DFT results

crystal & case & theory & remark & C_Q(⁷¹Ga) [MHz] \\
\hline
amorphous InGaZnO4 generated with a cooling rate of 270 K/ps & Ga atom (bonded to 4 O at 1.80 to 1.89 Å) (the lower in coupling of 2 such), pristine structure from quench run 5 & LAK on r2SCAN geometries & such values missed their lab check; a learned potential made the glass & 16.0 \\